TiTaRuAl (space group No. 47) | HSE06 | calculated band gap: 0.00 eV
Ti6PtAl2 (space group P-62m) | r²SCAN | density of states within about 0.2 eV of the Fermi level: 0.890 states/eV per atom
PdCu3 (space group No. 63) | PBEsol | electron-phonon coupling constant λ: 0.123 | electrons' mean free path at 300 K: 29.98 nm
ScAg2Si2 (space group No. 139) | PBEsol | volume: 17.0 Å³/atom
BaAuGe2 (space group No. 166) | PBEsol | phonon-limited resistivity at 300 K: 26.7 μΩ cm
BaMgOPo (space group No. 186) | r²SCAN (remark: doubtful: two programs disagree under PBEsol) | birefringence (extraordinary less ordinary index): -0.194
Ba2Zn2Al (space group No. 71) | r²SCAN | density of states within about 0.2 eV of the Fermi level: 0.626 states/eV per atom
Ga2SbSe (space group R-3m) | r²SCAN | formation energy: -0.14 eV/atom
Zr2PbGeS6Se2 (space group No. 8), at 4.5 GPa | LAK | calculated band gap: 0.65 eV
germanium(IV) oxide (space group No. 33), +1% uniaxial strain along [100] | ωB97X | calculated band gap: 10.65 eV; vs measured: unstrained GeO2 (rutile, P42/mnm): band gap 4.68 eV
NbIrCo (space group No. 194), at 8 GPa | TM | volume: 13.4 Å³/atom
B2CS (space group No. 122) | PBEsol | mean electron effective mass: 0.36 m_e